tetragonal Al2S3 in I41md (on the lattice of Ga2S3) was studied in DFT-PBEsol, where its computed E_gap equals 3.04 eV. In the lab, unstrained Al2S3 (P61) shows a band gap of 4.1 eV.